DFT results

- rocksalt HfN (Fm-3m), r2SCAN structure: r²SCAN+SOC G/A (ballistic) across (001) 1.03 ×10¹⁵ S/m², G/A (ballistic) across (110) 1.12 ×10¹⁵ S/m², G/A (ballistic) across (111) 1.16 ×10¹⁵ S/m²
- aqueous equilibrium [CoF5(H2O)]²⁻ ⇌ [CoF5(OH)]³⁻ + H⁺: ωB97M-V/C-PCM//B3LYP-D4 with no outer waters and a literature proton hydration energy (remark: the same calculation in ωB97M-V/SMD missed its lab check; a species may have a lower form) −log₁₀ Ka (T = 25 °C) 16.4
- Si3N4, primary knock-on silicon atom, β-Si3N4 structure, bonded to 4 N, 182-atom cell at 0 K, kicked along [0.23 0.03 -0.26 1], 60° from pointing at a bonded neighbour, on a line that passes 1.2 Å from the N atom 3.4 Å ahead, one trajectory after a recoil of 35.7 eV: HSE06 on r²SCAN geometries (remark: not checked against measurements; run without spin, though a magnetic state lies lower) stored defect energy after relaxation 15.72 eV
- cubic GaAs, arsenic–gallium divacancy, charge +1, spin 1/2, about Cs symmetry, nucleus: Ga with 4 As at 2.44 to 2.50 Å, 5.91 Å from the atom with the most spin, mean of 2 alike: r²SCAN on HSE06 geometries (remark: sensitive to the k-mesh; the isotropic part lacks core polarization; in a test radical the isotropic part was over 25% off the all-electron value) Fermi contact term for ⁶⁹Ga 45.9 MHz, dipolar hyperfine coupling T(⁶⁹Ga) (A∥ = A_iso + 2T) 7.30 MHz
- Si–Si scission by aqueous N(CH3)4⁺/OH⁻ in SiH(SiH3)2-SiH3 (Si cluster model), 3 further explicit waters, etchant at 1 mol/L, its parts already together, associative path: ωB97M-V/SMD//B3LYP-D4 (remark: this method missed its lab check) electronic energy ΔE of the prereaction complex referenced to the free reactants -25.6 kJ/mol, electronic energy of TS1 (Si–O bond formation) relative to the isolated reactants -16.9 kJ/mol, ΔEel (separated reactants → INT1 adduct) -35.9 kJ/mol, electronic energy of transition state 2, where the silicon–silicon bond breaks, relative to infinitely separated reactants -12.9 kJ/mol, electronic energy of the bond-cleaved second intermediate (new substituent at the center) measured from the reactants at infinite separation -21.1 kJ/mol, electronic energy of the third transition state (hydrogen transfer) with respect to the separated reactants -13.3 kJ/mol
- amorphous In-Zn-O with In:Zn = 1:1, O atom (bonded to 2 In and 2 Zn; 2.94 Å from the defect) at interstitial H (charge -1; as a hydroxyl; nearest metals Zn at 2.7 Å, In at 2.7 Å, In at 2.8 Å, Zn at 2.8 Å and In at 3.0 Å): r²SCAN (remark: not checked against measurements; a learned potential made the glass; it may ionize in a larger cell; metals trap two of the electrons, and in HSE06 such forms are almost never as stable as charge +1; includes a lasting rearrangement of the glass; without the cell's charged background, about 0.2 eV higher per unit of positive charge; with the core hole its sign may differ) initial-state contribution to the O 1s binding energy shift from the average over O atoms in the defect-free film 0.52 eV, initial-state O 1s core-level shift (CLS) from the same atom's binding energy in the pristine structure 0.30 eV
- CaF2 (Fm-3m), Zr on Ca's site: HSE ZPL for capture of a valence-band hole (initial charge state +1) 6.21 eV, reorganization energy for hole capture by the q = +1 defect 1.71 eV, average vibrational quantum for hole capture by a center of charge +1 55 meV, lower bound on the Huang–Rhys factor S for hole capture in charge state +1 31.0, classical energy barrier for hole capture by multiphonon emission at charge +1 2.97 eV, peak emission energy Eem for hole capture at charge +1 (if radiative) 4.50 eV
- [Al(C2O4)(OH)(H2O)3](aq), octahedral, singlet, ligand bound by 2 carboxyl O; ligand, in any protonation state: oxalate: B3LYP-D4/C-PCM with no outer waters bond length r(O-H) at the H bearing the most positive charge 0.972 Å, vibrational ZPE 304.9 kJ/mol, coordination number of Al 6
- reaction Ir(cod)(Cp)* → Ir(cyclo[CCH2CH2CHCHCH2CH2CH])(Cp)* + H* on Ir(111), cod: 1,5-cyclooctadiene: harmonic transition-state theory on rev-vdW-DF2 (remark: this method missed its lab check on barriers) log₁₀ of the forward rate constant kf (s⁻¹) at 200 °C 9.7, log₁₀ of the forward rate constant kf (s⁻¹) at 300 °C 10.1, log₁₀ of the forward rate constant kf (s⁻¹) at 400 °C 10.4, log10 of the backward rate constant in site⁻¹ s⁻¹ at 300 °C and unit coverages -12.5, log10 of the reactive sticking coefficient at 300 °C 0.0
- tetragonal (P42/nmc) Hf0.5Zr0.5O2 with Al on 6.25% of the cation sites and compensating vacancies on 1.56% of the O sites, clamped to the polar phase's (111) plane at +3% biaxial strain, in its own lowest orientation, one quasi-random Hf15Zr15Al2O63 cell: HSE06 on r²SCAN+rVV10 geometries (remark: the same calculation in r2SCAN+rVV10 missed its lab check; the tetragonal cell is distorted, and is tetragonal only on average) ΔE relative to the m-phase film 17.2 meV per formula unit
- *CH3CH(CH2)CH3 → *CH3CH(CH2)CH2 + *H on the Al/Ir-terminated IrAl(110) facet: r²SCAN+rVV10//rev-vdW-DF2 (remark: not checked against measurements) reaction energy with each species adsorbed separately -0.33 eV
- product complex (PC) for the silylation TaF5(g) + SiHCl3(g) → Ta(SiCl3)F4(g) + HF(g), singlet: ωB97X-D3(BJ) r_Ta–F (bond cleaved in the reaction) 2.28 Å, MBO(Ta–F) for the bond broken during the reaction 0.30, r_H–Si (bond cleaved in the reaction) 2.65 Å, MBO(H–Si) for the bond broken during the reaction 0.00, d(Ta–Si) for the bond formed by the reaction 2.69 Å, MBO of the Ta–Si bond that forms in the reaction 0.81
- ferroelectric LiTaO3 (R3c), Mo at the Ta position: r²SCAN Bader charge of the Mo atom in charge state +1 2.91 e, Bader charge of the Mo atom in charge state 0 2.66 e, Bader charge of the Mo atom in charge state -1 2.37 e, Bader charge of the Mo atom in charge state -2 2.05 e
- 4H-SiC (P63mc), N at the C position paired with H in an interstitial position, 4H polytype, charge 0, Cs symmetry, local vibrational mode: the highest of 4: RPBE at r²SCAN's lattice harmonic vibrational wavenumber 1692 cm-1
- bare TiN(100) surface, reaction Mo(NtBu)2(NMe2)2 → Mo(NtBu)2(NMe2)* + NMe2* (Mo(NtBu)2(NMe2)2 = bis(tert-butylimido)bis(dimethylamido)molybdenum) at a full inhibitor layer of acetic acid (bound by AcOH → C2H3O2* + ½ H2; 5.6 per nm²), 1.78 nm² cell, gas at 10 Pa: transition-state theory on rev-vdW-DF2//r²SCAN+rVV10 (remark: not checked against measurements; a higher saddle may lie on the way; a surface atom is drawn up, over an unknown barrier; from a constrained structure, not a true saddle; its electronic state is in doubt; the inhibitors move aside, over an unknown barrier; with estimated vibrations) log10 of the rate constant from the adsorbed state in s⁻¹ at 250 °C -27.1
- amorphous InGaZnO_x (In/Ga/Zn molar ratio 3/2/1), In atom (bonded to 6 O at 2.11 to 2.44 Å), defect-free, quenched sample 1: r²SCAN with semicore states (remark: such values missed their lab check, which had only other elements; a learned potential made the glass) ¹¹⁵In quadrupolar coupling constant C_Q -228 MHz
- Si (Fd-3m), C_Si at the 90° Shockley partial, Burgers vector 1/6⟨112⟩, line along ⟨110⟩, glide plane (111), core structure: glide set, with the double-period reconstruction, one defect per 15.4 Å of line: r²SCAN shortest interatomic distance to C at the core in charge state 0 1.95 Å, net atomic charge of C at the dislocation core from Löwdin population analysis, charge state 0 -0.81 e, separation between the most favourable binding site and the centre of the dislocation core in charge state 0 4.2 Å, percentage excess in Voronoi volume, in the pristine core, at its preferred site in charge state 0 -5.9 %
- interfacial Co in the Rh(111)/N-TiN(111) coincidence interface (N-terminated TiN), one solute atom per 1.00 nm², matched at 16:13 surface cells, rotated by 13.9°, TiN strained by -0.4% and -0.4%: r²SCAN (remark: not checked against measurements; an idealized interface, with no sites tried inside the TiN; the host has moments that may be an artifact) ΔE_seg (free surface) for a solute moving from a bulk Rh substitutional site onto the Rh fracture surface, negative if bound -0.25 eV
- Ge(100)-p(2×2) with tilted dimers and no adsorbates, reaction Hf(NEtMe)4 → Hf(NEtMe)3* + NEtMe* (dissociative adsorption), 1.28 nm² cell: r²SCAN+rVV10 new Hf-Ge bond length in the product 2.78 Å, new N-Ge bond length in the product 1.88 Å
- rutile TiO2 with 2 Al for Ti and 1 Mo for Ti in 8 formula units, lowest arrangement found, stress-free, space group Imm2, the ideal rutile cell's axes a ≤ b, single domain at 0 K and fixed strain: GGA-PBEsol (remark: the same calculation in r2SCAN+rVV10 missed its lab check; the cell is polar, so this may be a frozen ferroelectric's response; undoped rutile TiO2 comes out much too soft) secant permittivity along c between ±1 MV/cm 51.2, Pc(Ec = 1 MV/cm) − Pc(0) for a field along c 4.45 μC cm⁻², volumetric capacitive energy density at 1 MV cm⁻¹ along c 2.22 J/cm³
- HfSiO4 (I41/amd), S on O's site: HSE nearest-neighbour S–O distance, charge state +4 1.61 Å, distance of the S atom from the lattice site, charge +4 1.06 Å, nearest-neighbour S–O distance, charge state +2 1.67 Å, distance of the S atom from the lattice site, charge +2 0.78 Å, nearest-neighbour S–Si distance, charge state 0 1.98 Å, distance of the S atom from the lattice site, charge 0 0.10 Å
- W native oxide, modeled as a-WO3 with 4.1 OH/nm², trichloro(cyclopentadienyl)hafnium adsorbed, 1.46 nm² cell, gas at 10 Pa: transition-state theory on r²SCAN+rVV10 (remark: not checked against measurements; one patch of a glass that a learned potential made) log10 of the equilibrium fractional coverage by the intact molecule at 250 °C, ignoring reactions -3.3
- gas-phase reaction SeHCl → SeH + Cl: a collision-limit estimate on r²SCAN-D4//PBE0-D3(BJ) (remark: not checked against measurements) log10 of an upper bound on the high-pressure rate constant in s⁻¹ at 200 °C -12.1, log10 of an upper bound on the high-pressure rate constant in s⁻¹ at 300 °C -7.3, log10 of an upper bound on the high-pressure rate constant in s⁻¹ at 400 °C -3.9
- reaction Pt(CH3)2(cod)(g) + 2 SiH2Cl2(g) → PtSi(s) + CH2CHCCH(g) + SiCl2(g) + 2 C2H2(g) + 3 H2(g) + 2 CH3(g) + 2 HCl(g), cod: 1,5-cyclooctadiene: ωB97M-V with measured sublimation enthalpies and rev-vdW-DF2's formation energy of the solid (remark: this method missed its lab check) reaction enthalpy at 298 K 11.00 eV